Simulation summary

CoF<sub>4</sub> [P2/c] | r2SCAN+U | magnetic moment per atom: 0.00 μB per atom
ULaO<sub>4</sub> [I4<sub>1</sub>/a] | PBE | magnetic moment per atom: 0.17 μB per atom
PtCs<sub>2</sub>P<sub>2</sub> [Cmcm] | r2SCAN | magnetic moment per atom: 0.00 μB per atom
Li3TaO4 [Pmn21] | r2SCAN | magnetic moment per atom: 0.00 μB per atom
Mg2MnPBr3 [P3m1] | r2SCAN | magnetic moment per atom: 0.00 μB per atom
Ni<sub>3</sub>Li<sub>2</sub>F<sub>8</sub> [R-3m] | r2SCAN+U (remark: the magnetic order is undecided) | magnetic moment per atom: 0.46 μB per atom
IrPt<sub>5</sub>O<sub>8</sub> [P-4m2] | r2SCAN (remark: the magnetic order is undecided) | magnetic moment per atom: 0.07 μB per atom
ZnMo<sub>6</sub>WV<sub>2</sub> [R-3m] | PBE | magnetic moment per atom: 0.00 μB per atom
Dy<sub>2</sub>SiTe [P6<sub>3</sub>/mmc] | r2SCAN (remark: 4f moments left out) | magnetic moment per atom: 0.00 μB per atom
CoCuRb<sub>2</sub>Br<sub>6</sub> [I4/mmm] | r2SCAN+rVV10 | magnetic moment per atom: 0.00 μB per atom
AcMn<sub>2</sub>NaO<sub>6</sub> [Fm-3m] | r2SCAN | magnetic moment per atom: 0.00 μB per atom
Ba2Mn3O8 [C2/m] | PBE | magnetic moment per atom: 0.00 μB per atom
Ce<sub>3</sub>GeSi<sub>5</sub> [P-62m] | PBE | magnetic moment per atom: 0.00 μB per atom
InPO<sub>4</sub> [I-4] | r2SCAN | magnetic moment per atom: 0.00 μB per atom
Na3CeF7 [Cm] | r2SCAN | magnetic moment per atom: 0.00 μB per atom
Ti5W4Os3Cu6 [P4mm] | PBE | magnetic moment per atom: 0.00 μB per atom
Zr2IBr3 [P3m1] | r2SCAN+rVV10 | magnetic moment per atom: 0.00 μB per atom
K3Nb3V2O14 [P-3m1] | r2SCAN+rVV10 | magnetic moment per atom: 0.00 μB per atom
Pd<sub>3</sub>Na<sub>2</sub>Se<sub>4</sub> [Fmmm] | r2SCAN | magnetic moment per atom: 0.00 μB per atom
SnRa<sub>2</sub>K<sub>4</sub>As<sub>4</sub> [Cc] | r2SCAN+rVV10 | magnetic moment per atom: 0.00 μB per atom
SnPdNp [P-62m] | PBE | magnetic moment per atom: 1.35 μB per atom
Cr<sub>2</sub>BS<sub>4</sub> [Fd-3m] | PBE | magnetic moment per atom: 0.00 μB per atom
Ti<sub>3</sub>ScSe<sub>8</sub> [P-3m1] | r2SCAN | magnetic moment per atom: 0.00 μB per atom
HgSrO<sub>2</sub> [P6<sub>3</sub>/mmc] | HSEsol | magnetic moment per atom: 0.00 μB per atom
CsRbPbI6 [F-43m] | r2SCAN+rVV10 | magnetic moment per atom: 0.00 μB per atom
BaLaCo4P4 [P4/mmm] | r2SCAN (remark: the magnetic order is undecided) | magnetic moment per atom: 0.00 μB per atom
scheelite-type LaAsO<sub>4</sub> | PBE | magnetic moment per atom: 0.00 μB per atom
Rb2NiS2 [Immm] | r2SCAN | magnetic moment per atom: 0.00 μB per atom
MnO<sub>2</sub> [Pmmn] | PBE | magnetic moment per atom: 0.00 μB per atom
Sb4Te3 [R-3m] | PBE | magnetic moment per atom: 0.00 μB per atom
CuCoMnF₆ [#5] | r2SCAN+U | magnetic moment per atom: 0.78 μB per atom
Li7Rh [P4/mmm] | r2SCAN | magnetic moment per atom: 0.00 μB per atom